Cl substituting for O in a stack of amorphous HfO2 sandwiched between TiN(001) electrodes, 3-fold Hf-coordinated site in a-HfO2, 8.5 Å from the electrode's outermost plane at interface 1, 8.6×10¹³ cm⁻² by LAK (remark: one site in one model; includes a wider rearrangement of the stack; not checked against measurements) -> ΔE_f at the gate-electrode Fermi level, Cl2 and O2 molecules as references 5.25 eV
Nb on Hf's site in a stack of monoclinic HfO2(010) between Mo(110) electrodes with 5.6 more O per nm², 10.5 Å from the electrode's outer plane at interface 2, in the monoclinic HfO2, at a site bonded to 7 O, 9.4×10¹³ per cm² by LAK (remark: one site in one model; not checked against measurements) -> formation energy at the electrode's Fermi level (against bcc Nb and hcp Hf) 3.22 eV